optB88-vdW run on SnNiAg2S4 [I-4] finished: density of states within about 0.4 eV of the Fermi energy = 0.579 states/eV per atom, largest local spin magnetic moment μ_spin = 0.710 Bohr magnetons
r2SCAN run on orthorhombic dinickel silicide, uniaxially strained by +1% along [010] finished: density of states within about 0.4 eV of the Fermi energy = 0.399 states/eV per atom, strain energy = 0.868 meV atom⁻¹, tension-positive uniaxial stress = 2.414 GPa
HSE12s+SOC run on La6GeTe3S2 [C2/m], +2.4% uniaxial strain along [010] finished: density of states within about 0.4 eV of the Fermi energy = 0.390 states/eV per atom
r²SCAN+rVV10 run on Ni5Co2Fe5 [C2/m] finished: density of states within about 0.4 eV of the Fermi energy = 0.648 states/eV per atom, spin polarisation near the Fermi level = -59.35 %, largest local spin magnetic moment μ_spin = 3.044 Bohr magnetons
r²SCAN+D3(BJ)-ATM run on SnAlV6 [P-3] finished: density of states within about 0.4 eV of the Fermi energy = 1.215 states/eV per atom, relative energy vs. Pm-3 ordering = -19.43 meV atom⁻¹
PBEsol+SOC run on Ni9AuSi2 [P4/mmm] finished: density of states within about 0.4 eV of the Fermi energy = 1.144 states/eV per atom, largest local spin magnetic moment μ_spin = 0.167 Bohr magnetons, magnitude of the largest atomic orbital magnetic moment = 0.012 Bohr magnetons
r2SCAN run on Nb11Ta [Cmmm], at 6 GPa finished: density of states within about 0.4 eV of the Fermi energy = 1.329 states/eV per atom
LDA run on Ga4InHgS8 [P-42m], same cell size and shape as HgInGa4Se8 finished: density of states within about 0.4 eV of the Fermi energy = 0.244 states/eV per atom
v2-sregTM run on LiMnIrO6 [P-31m] (remark: doubtful: the average over energy may be far from the value at the Fermi level itself, and can even change the other way) finished: density of states within about 0.4 eV of the Fermi energy = 0.587 states/eV per atom
r2SCAN run on BiAg6AsO8 [R3] finished: density of states within about 0.4 eV of the Fermi energy = 0.415 states/eV per atom
PBEsol run on WCrN2 [Cm] finished: density of states within about 0.4 eV of the Fermi energy = 0.460 states/eV per atom, largest local spin magnetic moment μ_spin = 2.054 Bohr magnetons
PBEsol+SOC run on Mn2Cu9Sb [P4/mmm], at 3 GPa finished: density of states within about 0.4 eV of the Fermi energy = 0.540 states/eV per atom, largest local spin magnetic moment μ_spin = 3.609 Bohr magnetons, magnitude of the largest atomic orbital magnetic moment = 0.012 Bohr magnetons
PBEsol run on MgMn2O4 [Fd-3m], on the lattice of MgNi2O4 finished: density of states within about 0.4 eV of the Fermi energy = 0.574 states/eV per atom, spin polarisation near the Fermi level = -80.70 %, largest local spin magnetic moment μ_spin = 1.922 Bohr magnetons
HSE06 run on Ni9Mn2Hf [P4/mmm], uniaxially strained by -0.75% along [100] finished: density of states within about 0.4 eV of the Fermi energy = 0.233 states/eV per atom, spin polarisation near the Fermi level = -20.72 %, largest local spin magnetic moment μ_spin = 3.970 Bohr magnetons
HSE06+D3(BJ) run on Sn3TaSSe7 [P3m1], +0.5% biaxial strain parallel to (0001) finished: density of states within about 0.4 eV of the Fermi energy = 0.161 states/eV per atom, strain energy = 0.559 meV atom⁻¹, mean in-plane stress σ_∥ (positive = tensile) = 0.771 GPa
r2SCAN run on Fe2NiB [I-4], -0.5% uniaxial strain along [001] finished: density of states within about 0.4 eV of the Fermi energy = 0.641 states/eV per atom, spin polarisation near the Fermi level = -50.18 %, largest local spin magnetic moment μ_spin = 2.748 Bohr magnetons, strain energy = 0.211 meV atom⁻¹, tension-positive uniaxial stress = -1.565 GPa
MS2 run on Bi2Ni9Mo [P4/mmm] finished: density of states within about 0.4 eV of the Fermi energy = 0.873 states/eV per atom
r2SCAN run on Fe2MgO3 [Immm], same cell size and shape as MgCu2O3 finished: density of states within about 0.4 eV of the Fermi energy = 0.441 states/eV per atom, spin polarisation near the Fermi level = -99.96 %, largest local spin magnetic moment μ_spin = 3.649 Bohr magnetons
LDA run on RuPbO3 [Pnma] finished: density of states within about 0.4 eV of the Fermi energy = 0.756 states/eV per atom, spin polarisation near the Fermi level = -3.66 %, largest local spin magnetic moment μ_spin = 0.301 Bohr magnetons
PBEsol run on VNiCo4S8 [R3m] finished: density of states within about 0.4 eV of the Fermi energy = 0.515 states/eV per atom, spin polarisation near the Fermi level = -6.22 %, largest local spin magnetic moment μ_spin = 0.627 Bohr magnetons
MS1 run on MoSeTe [Pm], -1.5% biaxial strain parallel to (001) finished: density of states within about 0.4 eV of the Fermi energy = 0.261 states/eV per atom
PBEsol run on CsTlRuBr6 [I-4m2] finished: density of states within about 0.4 eV of the Fermi energy = 0.476 states/eV per atom, spin polarisation near the Fermi level = -75.55 %, largest local spin magnetic moment μ_spin = 1.344 Bohr magnetons
WC run on MnCdOS [Pmmn], AFM ↑↓↑↓ finished: density of states within about 0.4 eV of the Fermi energy = 0.281 states/eV per atom, largest local spin magnetic moment μ_spin = 3.744 Bohr magnetons
PBEsol run on MoW5Ir4Ni2 [Cm], +2.4% biaxial strain in the (001) plane finished: density of states within about 0.4 eV of the Fermi energy = 0.776 states/eV per atom, mean in-plane stress σ_∥ (positive = tensile) = 9.930 GPa
PBEsol run on Ta3Ge [I-4] finished: density of states within about 0.4 eV of the Fermi energy = 0.656 states/eV per atom, arithmetic mean of the Voigt and Reuss shear moduli = 78.95 GPa, isotropic Young's modulus in the Voigt–Reuss–Hill (VRH) scheme = 210.8 GPa, elastic stiffness constant C11 = 297.1 GPa, elastic stiffness constant C12 = 190.4 GPa, elastic stiffness constant C13 = 146.1 GPa
r²SCAN+D4+SOC run on La3Te4 [I-43d], uniaxially strained by +2% along [110] finished: density of states within about 0.4 eV of the Fermi energy = 0.792 states/eV per atom
optB88-vdW run on Sn6GePb5 [P3m1] finished: density of states within about 0.4 eV of the Fermi energy = 0.254 states/eV per atom
HLE17 run on HfTiZr2Te8 [C2] finished: density of states within about 0.4 eV of the Fermi energy = 0.403 states/eV per atom
r²SCAN+D3(BJ) run on 4Hb-TaS2 [P63/mmc], +3% uniaxial strain along [1-100] finished: density of states within about 0.4 eV of the Fermi energy = 0.519 states/eV per atom, strain energy = 9.363 meV atom⁻¹, tension-positive uniaxial stress = 5.090 GPa
r²SCAN+rVV10 run on Hf4TiSe5Te5 [P3m1], +1.5% uniaxial strain along [1-100], other dimensions held finished: density of states within about 0.4 eV of the Fermi energy = 0.267 states/eV per atom, strain energy = 1.416 meV atom⁻¹, tension-positive uniaxial stress = 1.292 GPa
TM run on InY3N2 [P63/mmc], under 16 GPa finished: density of states within about 0.4 eV of the Fermi energy = 0.386 states/eV per atom
r²SCAN-L run on AlHf7C2N2 [Pmm2] finished: density of states within about 0.4 eV of the Fermi energy = 0.474 states/eV per atom